Computed values

## UBN (Cmcm)
HSE06 results
calculated band gap: 0.00 eV

## (100)-oriented MoWNb surface (I4mm), 11.1 Å film
HSE06 results
calculated band gap: 0.00 eV

## Sn2NiAuBa, (100) thin film, about 9 Å thick (on the ordered crystal's own axes), with Ge for the outermost Sn
HSE12s results
calculated band gap: 0.00 eV

## AuInTe2 (I-42m), (001) surface, 20.7 Å film
HSE06 results
calculated band gap: 1.97 eV

## (111)-oriented Rh6Ca2B surface (Fm-3m), 4.7 Å film
BEEF-vdW results
calculated band gap: 0.00 eV

## (010)-oriented CuSr2 surface (Pnma), 8.6 Å film
r2SCAN results
calculated band gap: 0.00 eV

## BaCu2Al, (10-10) film, about 7 Å thick (on the ordered crystal's own axes), with Ag for the outermost Cu
HSE12s results
calculated band gap: 0.00 eV

## Rb2PBr5, (100) film, about 12 Å thick (on the ordered crystal's own axes), with I for the outermost Br
LDA results
calculated band gap: 1.82 eV